We ran r²SCAN+D3(BJ) on W2SSe3 (C2/m) (remark: doubtful) and found that its electron band mass is 0.51 m₀.
When LaCuC2O6 (R-3) is calculated with DFT-r2SCAN, the electron band mass is 1.86 m₀.
We ran DFT-PBE on SnZrCs4I12 (R-3m) (+1.5% biaxial strain in the (11-20) plane) and found that its electron band mass is 0.49 m₀.
We ran SCAN on CrI2 (P21) (+4.5% biaxial strain in the (010) plane, other dimensions held) (remark: doubtful) and found that its electron band mass is 1.41 m₀.
When Sn2ZnCdO6 (R3) (+2.25% uniaxial strain along [0001]) is calculated with RPBE, the electron band mass is 0.19 m₀.
When tetragonal perovskite NbKO3 (-1.5% uniaxial strain along [110]) is calculated with DFT (LDA) (remark: doubtful), the electron band mass is 0.40 m₀.
We ran MS2 on Cu2O (Pn-3m) (-1.2% biaxial strain in the (001) plane) and found that its electron band mass is 0.97 m₀. Experiment gives unstrained Cu2O (Pn-3m) an electron mass of 0.96 m_e.
We ran DFT-PBEsol on SiO2 (P6222) and found that its electron band mass is 0.53 m₀. Experiment gives SiO2 (amorphous) an electron mass of 0.5 m_e (film, tunnelling effective mass, thermally grown thin oxide, Fowler-Nordheim tunnelling).
When cubic perovskite AlYO3 (at 7.5 GPa) is calculated with DFT-PBEsol, the electron band mass is 0.44 m₀.
We ran DFT-r2SCAN on Li3CsS2 (P-3m1) (+2% biaxial strain in the (0001) plane) and found that its electron band mass is 0.44 m₀.
We ran PBE+U on BiTiBaNaO6 (F-43m) and found that its electron band mass is 0.35 m₀.
When Sr3HfTi2O9 (P-3m1) is calculated with DFT-PBEsol, the electron band mass is 0.59 m₀.
When R-phase FeBiO3 (+1.2% biaxial strain in the (0001) plane) is calculated with DFT-PBEsol (remark: doubtful), the electron band mass is 4.21 m₀.
We ran DFT-r2SCAN on Zn2SSe (P3m1) and found that its electron band mass is 0.17 m₀.
We ran DFT-PBE on rutile SnO2 (+2% biaxial strain in the (001) plane, other dimensions held) and found that its electron band mass is 0.15 m₀. Experiment gives unstrained SnO2 (P42/mnm) an electron mass of 0.3 m_e (density-of-states).
When Hf2BiKO6 (Amm2) is calculated with DFT-PBE (remark: doubtful), the electron band mass is 1.11 m₀.